Tm2O2(CN2) in P-3m1 by r²SCAN (remark: 4f moments left out) -> net magnetic moment 0.00 μB per atom
BaAg2SnSe4 in I222 by r2SCAN+rVV10 -> net magnetic moment 0.00 μB per atom
Sr2NiRhO6 in Fm-3m by r²SCAN -> net magnetic moment 0.00 μB per atom
CaBi3O4Te2 in Amm2 by r²SCAN -> net magnetic moment 0.00 μB per atom